Calculated properties

LAK on r2SCAN geometries gives a Zn atom (neighbours O at 1.81, 1.90 and 1.94 Å; nearest metal Zn at 2.70 Å; 2.26 Å from the defect) at interstitial H (charge +1; as a hydroxyl; nearest metals Zn at 2.3 Å, Zn at 2.4 Å, Zn at 2.6 Å, Zn at 2.7 Å and Zn at 2.8 Å) in amorphous In-Zn oxide (In:Zn = 1:5) (remark: such values missed their lab check; a learned potential made the glass; includes a lasting rearrangement of the glass) an electric quadrupole interaction constant C_Q(⁶⁷Zn) of 57.0 MHz and a quadrupolar asymmetry of 0.52.
rev-vdW-DF2 predicts that the band of the C-C stretch of CH3 bonded to C (mixed with the rock of CH3 bonded to C; the higher in wavenumber of 2 such; one mode per cell) at the reacting site before the step O-Hf(NEtMe)(OH)2* + H2O → O-Hf(OH)3* + HNEtMe (earlier: Hf(NEtMe)4 binds at O-H and loses NEtMe as HNEtMe, then H2O replaces the grafted group's NEtMe with OH, releasing HNEtMe (twice)) on hydroxylated α-cristobalite SiO2(101) (single silanols, 4.9 OH/nm²) (1.6 nm² supercell) has an average bond length for the stretching mode of 1.531 Å.
transition-state theory on RPBE with PBEsol's prefactor predicts that a lone Al adatom on 3% biaxially compressed Rh(111) (remark: not checked against measurements) has a rate constant k_hop(25 °C) per path, easiest direction of 1.2e+10 s⁻¹, a rate constant k_hop(100 °C) per path, easiest direction of 3.8e+10 s⁻¹ and a rate constant k_hop(250 °C) per path, easiest direction of 1.4e+11 s⁻¹.
transition-state theory on rev-vdW-DF2//r2SCAN+rVV10 gives the etch step Cl2(g) → Cl (on a further Ge) + Cl (on a further Ge), with the surface's Ge-Ge and Ge-Ge parted, and Ge-H formed (the first reaction of Cl2 near the Ge-Ge back bond of (*Ge)2GeCl2; once the site has reacted with 1 HCl) on H/Ge(111) at a coverage of one H on every top-layer Ge atom (1.25 nm² supercell) (remark: r2SCAN+rVV10 missed its lab check on barriers; a lower path may exist; another bond may react more easily) a decadic logarithm of the barrier-crossing frequency per vacant site in s⁻¹ from the gas at 1 Torr and 25 °C of 2.7, a decadic logarithm of the barrier-crossing frequency per vacant site in s⁻¹ from the gas at 1 Torr and 250 °C of 2.9, a decadic logarithm of the barrier-crossing frequency per vacant site in s⁻¹ from the gas at 1 Torr and 600 °C of 3.2, a log10 of the rate constant in s⁻¹ for passage from the adsorbed state through the TS at 25 °C of 7.1, a log10 of the rate constant in s⁻¹ for passage from the adsorbed state through the TS at 250 °C of 9.5 and a log10 of the rate constant in s⁻¹ for passage from the adsorbed state through the TS at 600 °C of 10.8.
LDA on PBEsol geometries predicts that a random distribution of Ar on the Co sublattice of cobalt disilicide (CoSi2) (Fm-3m) (17% of Co sites, equivalent to 5.8 per 100 total lattice sites) (remark: the lattice partly rebuilt itself on relaxing; a cell changed shape, which a film might not allow) has a density of states at the Fermi level of 0.28 states/(eV atom).
DFT (PBEsol) predicts that wurtzite AlN with Be on 25% of the cation sites and Sn on 25% of the cation sites (stress-free, one quasi-random Al24Be12Sn12N48 cell, lowest unconstrained path found for polarization reversal in 48 formula units) (remark: not checked against measurements) has a switching barrier Eb of 72.2 meV per formula unit.
HSE06//r2SCAN+rVV10 predicts that the AlN (0001) face bearing H2O on one in four first-layer Al atoms and OH on all the others, once it has adsorbed 8.0 HCl/nm² (surface unit cell of 1.00 nm²) (remark: a rebuilt layer, which a real surface needn't reach; the polar slab has an unscreened field; the starting surface has a lower form) has a change in the vacuum level from the unmodified surface, with potentials aligned deep in the slab of 1.54 eV.
DFT (r2SCAN) gives an O atom (neighbours In at 2.08 Å (which has 5 O), Zn at 2.17 Å (4 O), In at 2.17 Å (5 O), In at 2.23 Å (6 O); 2.51 Å from the defect) at an O vacancy (charge 0; the missing O was bonded to 1 In, 1 Ga and 2 Zn; nearest metals Ga at 1.5 Å, Zn at 1.7 Å, Zn at 2.1 Å, In at 2.4 Å and Zn at 3.4 Å) in a-InGaZnO (In:Ga:Zn = 4:2:3) (remark: not checked against measurements; a learned potential made the glass; with the core hole its sign may differ) an initial-state O 1s binding energy relative to the average for oxygen in the defect-free film of 0.38 eV and an O 1s BE shift (initial state only, same atom, defective minus pristine) of 0.35 eV.
DFT (r2SCAN) gives the (In_Ga + Zn_Ga) complex in wurtzite gallium mononitride (total spin moment of 1 μB in the 0 charge state and 0 μB in the -1 charge state) (remark: this method missed its lab check) a trap level Et − Ev (−/0) of 0.21 eV and a trap depth Ec − Et (−/0) of 2.15 eV.
harmonic transition-state theory on RPBE//rev-vdW-DF2 gives the reaction AlH(Me-amd)* → Al(Me-amd)* + H* on Al-terminated NiAl(100) (Me-amd: N,N'-dimethylacetamidinate) a log10 k_fwd (s⁻¹) at 200 °C of 4.1, a log10 k_fwd (s⁻¹) at 300 °C of 5.7, a log10 k_fwd (s⁻¹) at 400 °C of 6.8 and a log10 of the reverse rate constant in s⁻¹ at 300 °C, per site at unit coverages of 5.6.
DFT (PBEsol) gives Co (P63/mmc) (in hydrostatic tension) (remark: past the first instability in PBEsol) a change in volume at 8% average linear strain of 26.0 %, a change in volume at 10% average linear strain of 33.1 %, a change in volume at 12% average linear strain of 40.5 %, a change in volume at 14% average linear strain of 48.2 %, a change in volume at 16% average linear strain of 56.1 % and a change in volume at 18% average linear strain of 64.3 %.
r2SCAN+rVV10 predicts that a surface W atom (bonded to 10 W, and to P of the adsorbate; level with the adsorbate-free surface's top heavy atom; one of 3 alike) beside reacted PCl3 (split into P (on W) and 3 × Cl (on W)) on adsorbate-free W (110) facet (adsorbed at an areal density of 0.88/nm²) (remark: other products may be lower) has a shortest W–W bond length of 2.66 Å, a length of the longest tungsten–tungsten bond of 3.32 Å and a W–P bond length to the adsorbate of 2.39 Å.
HISS predicts that Zn on Si's site near the interface of amorphous SiO2 on amorphous InGaZnO4 (2.3 Å into the amorphous SiO2 from interface 1, at a site bonded to 4 O) (remark: one site in one model; shallow levels aren't counted; includes a wider rearrangement of the stack) has a lowest-formation-energy charge state with the Fermi level at the valence band edge of amorphous InGaZnO4 of 2 e and a q at EF = E_CBM of amorphous InGaZnO4 of -2 e.
ωB97X-D3(BJ) predicts that the Rh(C2H5)2Cl···Zn(C2H5)Cl product complex formed by gas-phase ligand exchange between Rh(C2H5)Cl2 and Zn(C2H5)2 (spin singlet) has a Zn–Cl distance (bond formed in the reaction) of 2.26 Å and a Mayer bond order of the new Zn–Cl bond made by the reaction of 0.63.
G0W0@ωB97X-D3(BJ)//ωB97X-D3(BJ) predicts that gaseous Zr(NMe2)3(O2CH) (name: tris(dimethylamido)(formato)zirconium) (remark: not checked against measurements) has a BE of occupied level 7 (levels counted from the highest, degeneracies grouped) of 12.8 eV, a BE of occupied level 8 (levels counted from the highest, degeneracies grouped) of 13.1 eV, a BE of occupied level 9 (levels counted from the highest, degeneracies grouped) of 13.6 eV, a BE of occupied level 10 (levels counted from the highest, degeneracies grouped) of 13.9 eV, a BE of occupied level 11 (levels counted from the highest, degeneracies grouped) of 14.7 eV and a BE of occupied level 12 (levels counted from the highest, degeneracies grouped) of 15.1 eV.
DFT (PBEsol) gives interstitial Co (Co_i) diffusion in 3C-carborundum (path: the lowest for long-range travel, charge +1) (remark: not checked against measurements) a migration energy barrier of 2.33 eV, a migration volume (positive if pressure raises the barrier) of 3.7 Å3, a minimum ∂Em/∂ε_biax over orientations, (001) plane, tensile strain positive of -101 meV/%, a strain derivative of the migration barrier for biaxial strain in the (001) plane (tensile positive), maximum over orientations of -32 meV/%, a lower limit over orientations of the slope of hopping barrier versus tensile strain, uniaxial loading along [110] of -111 meV/% and a (∂Em/∂ε)_max over orientations, uniaxial stress along [110], tension positive of 42 meV/%.
r2SCAN + one-dimensional multiphonon theory with HSE06 coupling gives the (In_Zn + Va_O) complex in zincite (zinc monoxide) (total magnetic moment 0 μB for q = +3 and 1 μB for q = +2, metastable configuration at q = +2) (remark: one charge is never the lowest (negative U); the pair isn't bound at some charges; one vibration describes it poorly; one charge would lose its carrier to a band; from an extrapolated curve; near or past the s-wave limit, so it only shows fast capture; such values missed their lab check badly, and real capture can be far faster) a direct multiphonon-emission cross section for conduction-band electron capture at 300 K, q = +3 of 1.9e-11 cm².
DD-r2SCAN gives the (La_Zr + N_O) complex in hafnium zirconate (HfZrO4) (Pc) (ordered alloy, lowest-energy configuration for each charge state) (remark: not checked against measurements) an Ω_rel for q = +2 with EF at the valence-band maximum of 17.7 Å3, a charge-state +2 relaxation volume, Fermi level pinned to the conduction band edge of 22.0 Å3, a ∂E^f/∂ε_biax, (001) plane, tensile ε > 0, q = +2, EF = VBM of -396 meV/% and a formation energy change per unit tensile strain under [100] uniaxial stress, q = +2, EF at the valence band maximum of -78 meV/%.
optB88-vdW//rev-vdW-DF2 gives IrCl3(ads) → IrCl2(ads) + Cl(ads) on Ir(111) at a Si precoverage of 7.8 nm⁻² (1.03 nm² surface supercell) (remark: the same calculation in rev-vdW-DF2 missed its lab check on clean surfaces' barriers; the surface itself rearranges; a pose with a barely broken bond is lower; an adsorbed state may be short-lived; it may split as it lands) an activation barrier relative to the adsorbed reactant of 0.12 eV.
rev-vdW-DF2 gives the reaction C2H2* → 2 CH* on Sc/Si-terminated ScSi(010) (axes c < a < b) a dTS(C–C) of the breaking bond of 2.27 Å, a magnitude of the TS imaginary frequency with the slab atoms held fixed of 377 cm-1, a net QTAIM charge on the adsorbate in the transition state of -2.72 e and a ZPE correction to Ea,fwd of -0.14 eV.
DD-PBE0 on HSE06 geometries gives the (La_Hf + Zr_Hf) complex in monoclinic hafnium dioxide (charge +1, spin 1, about C1 symmetry, nucleus: Hf with 7 O at 2.02 to 2.45 Å, 5.06 Å from the atom with the most spin) (remark: the isotropic part lacks core polarization) an A_iso(¹⁷⁷Hf) of -11.0 MHz and a ¹⁷⁷Hf dipolar HFC A_dip (A∥ = A_iso + 2A_dip) of -0.49 MHz.
DFT (PBEsol) gives BP (F-43m) (in tension along [111], other stresses relaxed) (remark: the same calculation in r2SCAN missed its lab check) an ideal tensile strength (first maximum of the true stress) of 37.9 GPa.
DFT (r2SCAN) gives an O atom (bonded to 1 In, 1 Ga and 2 Zn; 2.90 Å from the defect) at an O vacancy holding one H (charge -1; as H on metal; the missing O was bonded to 3 In; nearest metals In at 1.9 Å, In at 2.2 Å, In at 2.2 Å, Zn at 3.5 Å and Zn at 3.5 Å) in a-InGaZnO (In:Ga:Zn = 3:1:2) (remark: not checked against measurements; a learned potential made the glass; it may ionize in a larger cell; metals trap two of the electrons, and in HSE06 such forms are almost never as stable as charge +1; includes a lasting rearrangement of the glass; without the cell's charged background, about 0.2 eV higher per unit of positive charge; with the core hole its sign may differ) an initial-state O 1s binding energy relative to the average for oxygen in the defect-free film of 0.50 eV and an O 1s BE shift (initial state only, same atom, defective minus pristine) of 0.10 eV.
DFT (r2SCAN) predicts that O interstitial in amorphous In-Ga-Zn-O (In:Ga:Zn = 3:1:1) (site where the defect resides as a peroxide in charge state 0, first O coordinated by In (2.23, 2.26 Å), second O by In (2.08 Å) and Ga (2.14 Å), Fermi level at the conduction band minimum, relative to ½O2) (remark: a learned potential made the glass; not checked against measurements, and a related check on crystals missed; a single hole may be bound too weakly; one site in one model; includes a lasting rearrangement of the glass) has an E_form, charge state -1 of 0.35 eV.
r2SCAN molecular dynamics predicts that the recoil ejection of O from the surface of fluorinated α-Al2O3(0001) with 15.3 bridging F per nm² (single trajectory, 20.51 eV given to the O 2.07 Å lower than the top atom of the slab (4 O-Al bonds to the surface), directed 25° off the outward normal along a random unobstructed azimuth, 1.37 nm² lateral cell, 0 K) has a normal kinetic energy of the O atom at 4.08 fs of 14.38 eV, a normal kinetic energy of the O atom at 8.01 fs of 9.02 eV, a normal kinetic energy of the O atom at 14.11 fs of 3.20 eV, a normal kinetic energy of the O atom at 23.73 fs of 1.56 eV, a normal kinetic energy of the O atom at 37.56 fs of 1.10 eV and a normal kinetic energy of the O atom at 51.92 fs of 0.96 eV.
r2SCAN+rVV10 gives a top Al atom (originally bonded to 6 F) carrying 1 en (en = ethylenediamine) on 6-coordinate surface site on α-AlF3(01-12) (surface unit cell of 1.92 nm²) a Bader partial charge on the aluminum atom of 2.64 e, a total ligand charge from Bader analysis of 0.11 e, a Δz(Al), outward positive of -0.08 Å, a shortest surface bond of the Al atom of 1.76 Å and a residual coordination number of the Al atom to the surface of 5.
hybrid DFT (HSE06) predicts that the (C_O + Ti_Zr) complex in monoclinic zirconium oxide (P21/c) (charge -1, spin 1/2, on the O site with 4 Zr at a mean 2.21 Å, about C1 symmetry, nucleus: Ti with 6 O at 1.91 to 2.42 Å and 1 C at 1.99 Å, part of the defect, 1.99 Å from the atom with the most spin) (remark: transition-metal guests' couplings missed their lab check; this charge is never the stable one; much of the isotropic part may be the PAW potential's error; the orbital term is left out, and may be large) has a ⁴⁷Ti isotropic hyperfine coupling constant of 1.67 MHz.
RPBE ΔSCF on r2SCAN+rVV10 geometries predicts that a surface Cu atom (bonded to 9 Cu, and to Nb of the adsorbate; level with the adsorbate-free surface's top heavy atom) beside intact adsorbed NbF5 on adsorbate-free Cu (111) facet (adsorbed at an areal density of 1.14/nm²) (remark: its lab check passed, but had no case like this) has a binding energy of the Cu 2p3/2 photoemission line (zero at the Fermi level, calibrated using one measured line) of 932.71 eV and a Cu 2p3/2 relative binding energy (substrate line set to zero) of -0.10 eV.
transition-state theory with Eckart tunneling on ωB97M-V//ωB97X-D3(BJ) gives the gas-phase reaction Hf(CH3O)(MeCp)2(CH3) + HOSiH2OSiH2OH → Hf(OSiH2OSiH2OH)(CH3O)(MeCp)(CH3) + MeCpH (path: direct proton transfer from the second OH; second reactant: a molecular model of a pair of neighbouring silanols; surface modeled: silica; MeCpH: 1-methylcyclopentadiene) (remark: not checked against measurements; part of the path wasn't followed, so the barrier may be higher) a base-10 logarithm of the limiting high-pressure rate constant k∞ in cm³ molecule⁻¹ s⁻¹ at 100 °C of -21.5, a base-10 logarithm of the limiting high-pressure rate constant k∞ in cm³ molecule⁻¹ s⁻¹ at 200 °C of -20.6, a base-10 logarithm of the limiting high-pressure rate constant k∞ in cm³ molecule⁻¹ s⁻¹ at 300 °C of -20.1 and a base-10 logarithm of the limiting high-pressure rate constant k∞ in cm³ molecule⁻¹ s⁻¹ at 400 °C of -19.6.
rev-vdW-DF2//r2SCAN+rVV10 predicts that the ligand transfer F* + HBr → Br* + HF, which hands Br to a top Li atom (originally bonded to 5 F) on (100) LiF (surface unit cell of 1.18 nm²) (remark: not checked against measurements) has an E_ads of the reactant prior to reaction (more negative = stronger binding) of -0.26 eV, a reaction energy at infinite separation of both reactants and products of 0.41 eV, a ΔE from separated reactants to adsorbed products, prior to desorption of 0.06 eV and a desorption energy of the product molecule of 0.36 eV.
HSE06 on r2SCAN geometries predicts that an O atom (bonded to 2 In and 1 Ga; 3.62 Å from the defect) at interstitial H (charge +1; as a hydroxyl; nearest metals Ga at 2.3 Å, Ga at 2.6 Å, In at 2.6 Å, In at 3.0 Å and Ga at 3.0 Å) in a-InGaZnO (In:Ga:Zn = 2:3:1) (remark: such values missed their lab check; a learned potential made the glass) has a ¹⁷O quadrupolar coupling constant C_Q of 5.18 MHz.
optB88-vdW//rev-vdW-DF2 predicts that the reaction MoCp2Cl2* → Mo(cyclo[CCHCHCHCH])CpCl2* + H* on Mo(110) precovered with 9.1 NH per nm² (1.75 nm² surface supercell) (remark: the same calculation in rev-vdW-DF2 missed its lab check on clean surfaces' barriers; the layer has a lower arrangement that the search missed; the layer rearranges into a higher form than its reference, and a lower one may exist; the barrier may be too low, as DFT didn't follow the whole path; it binds differently on the clean surface) has a transition-state energy relative to that on the clean surface, both referenced to the gas phase of 1.33 eV.